HSE06+D3 gives BF₂ (P2₁/c) a calculated Eg (direct) of 6.853 eV. HISS predicts that CAsF₅N₂OTe₂ (P2₁/c) has a calculated Eg (direct) of 2.391 eV. DD-r2SCANH predicts that Pb₂In₂O₅ (Immm) has a calculated Eg (direct) of 2.525 eV. HSE06 hybrid DFT predicts that CsAcS₂ (P6₃/mmc) has a calculated Eg (direct) of 3.788 eV, an isotropic shear modulus μ (Hill approximation) of 18.85 GPa, an aggregate Young's modulus Y (VRH) of 47.96 GPa, an elastic stiffness coefficient c11 of 67.95 GPa, an elastic stiffness coefficient c12 of 24.64 GPa and an elastic stiffness coefficient c13 of 19.24 GPa. DFT-LDA gives Mg₃HgZnS₅ (R3m) a calculated Eg (direct) of 1.211 eV. HSE06+D3 predicts that AsS2 (C2/m) has a calculated Eg (direct) of 2.182 eV. GW (G0W0@HSE06) gives Pb₂HfSnO₆ (Fm-3m) a calculated Eg (direct) of 3.470 eV. rSCAN gives BeZrIrAl (F-43m) a calculated Eg (direct) of 1.326 eV. HSE06 hybrid DFT gives Zn3Hg5Se4Te4 (Cm) (P1 order with 58% unlike pairs) a calculated Eg (direct) of 0.180 eV. sX-LDA predicts that C15H26O3S (P1) has a calculated Eg (direct) of 5.504 eV. HSE06+D3 predicts that Zr₂PtS₆ (P-31m) (biaxially strained by -1% in the (0001) plane) has a calculated Eg (direct) of 2.226 eV, a median energy of optical transitions of 4.876 eV, a strain-induced change in total energy of 1.882 meV atom⁻¹ and a mean in-plane stress (negative in compression) of -1.296 GPa. r2SCANh predicts that MgTe2O5 (C2/c) has a calculated Eg (direct) of 3.777 eV.